Computed values

r²SCAN gives Au substituting for Ag (site 1 of 5) in Ag12AlSn3 (P4/mmm) (4.17% Au) (remark: doubtful: differences from other cells or methods may come from unequal k-meshes, smearings or other settings) a lattice constant a of 4.182 Å and a lattice constant c of 16.72 Å.
vdW-DF-C09 predicts that Co substituting for Pt in fluorite-type PtSn2 (Fm-3m) (1 in 8) (remark: doubtful) has a density of states within about 0.4 eV of the Fermi level of 0.347 states/eV per atom.
r²SCAN predicts that In_Si in Mn2Ni3Si (P63/mmc) (1/6 substitution) has a density of states within about 0.4 eV of the Fermi level of 0.478 states/eV per atom, a spin polarisation near the Fermi level of -12.59 %, a net spin moment of the cell of 53.15 μB and a largest spin moment on one atom of 3.993 μB.
GGA-PBEsol gives the (11-20) surface of UBi2O6 (P-3m1) (5.8 Å film) a surface energy of 0.49 J/m2.
GGA-PBEsol gives MoNi8 (I4/mmm) a formation energy of -0.06 eV/atom.
r²SCAN predicts that the (110) surface of AcOH (F-43m) (8.3 Å film) has a calculated band gap of 3.69 eV.
BEEF-vdW predicts that Cd_Nb (site 3 of 3) in 4H-niobium diselenide (1/12 substitution) has a density of states within about 0.4 eV of the Fermi level of 0.711 states/eV per atom.
HSE gives Li11MgNi4Ag2 (Cm) (remark: doubtful: it includes the strain energy of another functional's geometry) an energy of mixing from Mg6Ni2Ag and Li6Ni2Ag in the P-3m1 structure of -3.229 meV/atom.
r²SCAN gives the vanadium tetraphosphide (0 0 1) surface (C2/m) (4.9 Å slab) a surface energy of 1.62 J/m2.
HSE predicts that Cd_In in Mg4Ag3In (P4/mmm) (1/4 substitution) (remark: doubtful) has a density of states within about 0.4 eV of the Fermi level of 0.223 states/eV per atom.
HSE predicts that the (100) surface of TaIr2Cu (I4/mmm) (5.9 Å film) has a work function of 4.74 eV.
HSE06+D3(BJ) predicts that AuGaTe2 (Ibam) has a calculated smallest direct gap of 0.425 eV and a hole mass (harmonic mean over directions) of 0.277 m_e.
PET-MAD-S 1.6 (machine-learned potential) predicts that Ti3VAl2C2 (P-3m1) has a formation energy of -0.77 eV/atom.
MACE-MPA-0 (machine-learned potential) gives the BaPdGe3 (1 0 0) surface (I4mm) (4.5 Å slab) a surface energy of 0.59 J/m2.
TASK gives B3N2P (C222) a calculated widest gap near the Fermi level of 1.754 eV and a calculated gap between filled and empty levels of 1.754 eV.
HSE predicts that the Sr2SnO2S2 (0 1 0) surface (C2/m) (3.8 Å slab) has an electron affinity of 3.01 eV.
r²SCAN gives P_O (next to 3 Hf and 3 Zr) in Hf3Zr9O4 (R32) (1/8 substitution) a substitution energy of 3.87 eV.
HSE gives the WCr3 (1 1 0) surface (Fm-3m) (10.3 Å slab) a work function of 4.90 eV.
HSE predicts that S_Cl in K3YCl6 (R-3) (1/24 substitution) has a calculated widest gap near the Fermi level of 3.265 eV, a calculated gap between filled and empty levels of 2.045 eV, a net spin moment of the cell of 1 μB and a largest spin moment on one atom of 0.740 μB.
PET-OMat-S (machine-learned potential) predicts that the (11-20) surface of NiSiP2 (P3m1) (5.2 Å film) has a surface energy of 0.89 J/m2.
r²SCAN predicts that the IrPt4Ni5 (1 1 0) surface (P4/mmm) (7.6 Å slab) has a magnetic moment of 0.71 μB/atom.
r2SCAN+D3(BJ) gives In_Ga in BaMg2Ag2Ga2 (R-3m) (1/8 substitution) a substitution energy of 0.03 eV.
HSE gives CaMg4Ag2 (P42/mnm) (remark: doubtful: it includes the strain energy of another functional's geometry) a formation energy of -0.19 eV/atom.
MACE-MPA-0 (machine-learned potential) gives neutral V_Nb (next to 12 Mn, 3 Nb and 1 Si) in Nb3Mn8Si (P3m1) (36-atom supercell, referenced to the pure elements) a formation energy of 3.66 eV.